Formula, Symmetry, Case, Functional, Remark, Result
Ag₃Au₃In₂, P3m1, "(112̄0) surface plane, film thickness 7.4 Å", r2SCAN, doubtful: it includes the strain energy of another functional's geometry, surface energy σ 0.60 J m⁻²
LaRh₄Si₄Y, Cmmm, "Ni_{Si} defect (site 1 of 2), 1 out of 12", r2SCAN, -, unit-cell parameter a 5.783 Å; b-axis lattice constant 5.781 Å; unit-cell parameter c 10.14 Å; average bond length at the dopant site (5 nearest neighbors) 2.475 Å; relative change in volume per atom -0.062 %
ordered NiS₀.₅Se₁.₅, C2/m, -, r2SCAN+D3(BJ), -, average distance between S and its 3 nearest neighbours 2.252 Å
RuTlOCl4, -, "neutral Cl vacancy in a sheet, 28-atom cell", r2SCAN+SOC, doubtful, electron work function 6.72 eV
NbSi₆Ti₂, C222, "(001) surface plane, film thickness 6.6 Å", rev-vdW-DF2, -, electron work function 4.07 eV
Pb₄Se₅Sn, C2/m, -, PET-MAD-S 1.6 (machine-learned potential), -, min. optical phonon freq. at Γ (imag. as negative) 28.87 cm^-1
Cs2NaAlF6, Fm-3m, "neutral Na-on-Al antisite, 40-atom cell, from the pure elements", revTPSS, doubtful: it includes the strain energy of another functional's geometry, formation energy 10.88 eV
CuRh, I4₁/amd, -, PBEsol, -, incompressibility 226 GPa
Al₃N₆Sc₂Y, P3̄m1, "S_{N} defect (next to 6 Al), 1 out of 24", r2SCAN, -, calculated largest energy gap near the Fermi level 0.475 eV; calculated electronic gap between occupied and empty levels 0.000 eV
Au₂CuSn₄, C2/m, "neutral Cu_{Sn} defect (5-fold site), 28-atom simulation cell", r2SCAN, -, average outward displacement of the defect's nearest neighbors -0.072 Å; largest displacement of a host atom 0.194 Å
AuNa₂O₂Rb, Pnnm, "Pb_{Na} defect, 1 out of 16", HSE06, -, calculated largest energy gap near the Fermi level 1.776 eV; calculated electronic gap between occupied and empty levels 1.025 eV; M_tot per cell 1 μ_B; largest local spin magnetic moment μ_spin 0.215 μ_B
AlB2-type B₂Sc, -, "(101̄1) surface plane, film thickness 8.5 Å", SevenNet-0 (machine-learned potential), -, surface energy σ 1.82 J m⁻²